Computed values

| Compound | Case | Method | Remark | log10 of the uptake rate ratio, W(110) versus hydroxyl-terminated Si₃N₄, 150 °C | log10 of the uptake rate ratio, W(110) versus hydroxyl-terminated Si₃N₄, 250 °C | log10 of the uptake rate ratio, W(110) versus hydroxyl-terminated Si₃N₄, 350 °C |
|---|---|---|---|---|---|---|
| uncovered W(110) compared with OH/NH-terminated β-Si₃N₄(0001) (6.0 and 6.0 per nm² respectively) | initial uptake of tetrakis(dimethylamido)hafnium after the inhibitor 3-hexyne (100 Pa; a full layer wherever it stays), precursor at 10 Pa | transition-state theory on r2SCAN+rVV10 (no better than guessing on published processes) | this method missed its lab check on sticking probabilities; first steps on ideal surfaces, not a film's selectivity; the slab has a lower form; this approach missed its lab check on selectivity; uptake on W(110) is rough | -22.1 | -19.9 | -18.3 |